First-principles data

| Formula | Symmetry | System | Functional | Remark | Result |
|---|---|---|---|---|---|
| hexagonal gallium nitride | - | Zn<sub>Ga</sub>-S<sub>N</sub> associate, charge 0, atom: S with 3 Ga at 2.23 to 2.24 Å and 1 Zn at 2.27 Å, part of the defect | r2SCAN ΔSCF | such values missed their lab check, which had only other elements | S 2p XPS chemical shift vs. S on the N site (q = +1) -0.70 eV; initial-state contribution to the S 2p core-level shift relative to substitutional S on the N site in charge state +1 -0.73 eV; core-hole screening contribution to the S 2p binding-energy shift with respect to substitutional S_N with charge +1 0.03 eV |
| zincblende gallium phosphide | No. 216 | H<sub>i</sub>-S<sub>P</sub> associate, charge 0, atom: S with 3 Ga at 2.37 Å, part of the defect | PBEsol ΔSCF on r2SCAN geometries | such values missed their lab check, which had only other elements; one k-point can split like atoms by about 0.3 eV | S 2p XPS chemical shift vs. S on the P site (q = +1) -0.75 eV |
| 4H-silicon carbide | No. 186 | N<sub>i</sub>-S<sub>C</sub> associate, 4H polytype, charge -1, on the C site with 4 Si at 1.88 to 1.90 Å, atom: S with 4 Si at 2.08 to 2.28 Å and 1 N at 2.36 Å, part of the defect | r2SCAN ΔSCF | such values missed their lab check, which had only other elements | S 2p XPS chemical shift vs. S on the C site (q = +2) -2.21 eV; initial-state contribution to the S 2p core-level shift relative to substitutional S on the C site in charge state +2 -2.20 eV; core-hole screening contribution to the S 2p binding-energy shift with respect to substitutional S_C with charge +2 -0.01 eV |
| 2H-MoS2 | P63/mmc | Nb on Mo's site next to interstitial H, 2H polytype, at the measured lattice, charge 0, atom: S with 2 Mo at 2.41 Å and 1 Nb at 2.43 Å, 2.4 Å from the defect | HSE06 ΔSCF on r2SCAN geometries | such values missed their lab check, which had only other elements | E<sub>B</sub>(S 2p) − E<sub>B</sub>(S 2p, perfect crystal) -0.31 eV |
| amorphous Al<sub>2</sub>O<sub>3</sub>/monolayer MoS<sub>2</sub> stack | - | S atom (bonded to 1 S at 2.02 Å and 3 Mo at 2.39 to 2.40 Å; bonded to the added S; 1.4 Å into the monolayer MoS2 from the interface) at S on O's site (charge +2; 0.6 Å into the amorphous Al2O3 from the interface) in a stack | HSE06 ΔSCF on HSE06+D3(BJ) geometries | atoms' shifts narrowly missed their lab check; one small model of the interface; includes a wider rearrangement of the stack; atoms move off their sites | S 2p core-level shift relative to the same atom in the defect-free structure 2.41 eV |
| amorphous HfO<sub>2</sub>/monolayer MoS<sub>2</sub> stack | - | S atom (bonded to 3 Mo at 2.35 to 2.37 Å; 3.1 Å from the defect's centre; 1.5 Å into the monolayer MoS2 from the other interface) at an S vacancy (charge -2; spin moment 2 μB; 1.5 Å into the monolayer MoS2 from the interface) in a stack | r2SCAN ΔSCF on HSE06+D3(BJ) geometries | atoms' shifts narrowly missed their lab check; one small model of the interface; the mean of any spin-split line | sulfur 2p binding-energy shift relative to the mean line inside defect-free monolayer MoS<sub>2</sub> -0.95 eV |
| amorphous SiO2 on monolayer MoS2 | - | S atom (bonded to 1 F at 1.57 Å and 3 Mo at 2.33 to 2.34 Å; bonded to the added F; 1.8 Å into the monolayer MoS2 from the interface) at an S vacancy with added 2 F (charge +2; 1.2 Å into the monolayer MoS2 from the interface) in a stack | r2SCAN ΔSCF on HSE06+D3(BJ) geometries | atoms' shifts narrowly missed their lab check; one small model of the interface; a final state kept from drawing electrons into an empty level | S 2p core-level shift relative to the same atom in the defect-free structure 3.77 eV |
| monoclinic hafnium oxide | No. 14 | Sn<sub>Hf</sub>-S<sub>O</sub> associate, charge 0, on the O site with 3 Hf at 2.04 to 2.14 Å, atom: S with 1 Sn at 2.31 Å, 4 Hf at 2.43 to 3.12 Å and 6 O at 2.69 to 2.89 Å, part of the defect | HSE06 ΔSCF on r2SCAN geometries | such values missed their lab check, which had only other elements | S 2p XPS chemical shift vs. S on the O site (q = 0) 0.50 eV |
| zinc-blende ZnS | F-43m | S on Zn's site, charge +2, atom: S with 3 S at 1.99 to 2.45 Å, part of the defect | PBEsol ΔSCF on r2SCAN geometries | such values missed their lab check, which had only other elements | E<sub>B</sub>(S 2p) − E<sub>B</sub>(S 2p, perfect crystal) 2.00 eV |
| wurtzite aluminum nitride | No. 186 | S<sub>N</sub>-Mg<sub>Al</sub> associate, charge 0, atom: S with 3 Al at 2.19 Å and 1 Mg at 2.34 Å, part of the defect | PBEsol ΔSCF on r2SCAN geometries | such values missed their lab check, which had only other elements | S 2p XPS chemical shift vs. S on the N site (q = +1) -0.76 eV |